cubic Sr<sub>3</sub>Ru<sub>4</sub>Ga<sub>4</sub> (No. 217)
functional: r2SCAN meta-GGA
bare intraband plasma frequency ħω_p: 1.57 eV
first (lowest) plasmon energy: 12.57 eV
plasmonic quality factor −ε<sub>1</sub>/ε<sub>2</sub> at 633 nm: 0.59
α<sub>s</sub> (opaque sample): 41 %
luminous transmittance of a 10 nm thick film: 40 %
avg. Im ε<sub>inter</sub> for λ from 800 to 2500 nm: 50